substrate-free HfO2 film 2 cation layers thick, cut parallel to the (010) plane of the non-polar Pbcn crystal, Miller indices referred to a 4.9 × 5.7 × 5.2 Å cell, clean surface
functional: one-shot HSE06 on r2SCAN+rVV10 orbitals and geometries
remark: not checked against measurements; the k-mesh can miss a band edge
VBM depth below the mean vacuum level of the two faces: 8.28 eV
average electron affinity (EA) of the top and bottom surfaces: 2.51 eV
theoretical VBM–CBM gap (counting any surface states): 5.77 eV

isolated slab with 8 metal-atom layers built from bulk P21/c Hf0.5Zr0.5O2 in the (-101) orientation, Hf/Zr alternating plane by plane, after adsorption of 5 H2O per side per 35 Å² cell
functional: r2SCAN+rVV10
remark: not checked against measurements; some molecules are loosely bound and turn easily; sensitive to the arrangement of H; the k-mesh can miss a band edge
VBM depth below the mean vacuum level of the two faces: 6.30 eV
average electron affinity (EA) of the top and bottom surfaces: 1.93 eV
theoretical VBM–CBM gap (counting any surface states): 4.37 eV